Calculated properties

Compound	Symmetry	Method	Compression modulus [GPa]	observed
Mn3Co3GaPb	P4mm	SevenNet-l3i5 (machine-learned potential)	84	-
wurtzite ZnO	-	DFT (PBE)	129	bulk modulus = 141.4 GPa
HgMgS2	P3m1	SevenNet-l3i5+D3(BJ) (machine-learned potential)	54	-
WS<sub>3</sub>	P4/ncc	DFT (PBEsol)	30	-
InGaSeTe	P-6m2	optB88-vdW	26	-
Be2BiI	P3m1	PET-OMat-S+D3(BJ) (machine-learned potential)	25	-
Rh<sub>3</sub>Ge<sub>2</sub>Se<sub>2</sub>	R-3m	SevenNet-l3i5 (machine-learned potential)	76	-
HfTiGa4	Pmmm	PET-OMat-S (machine-learned potential)	93	-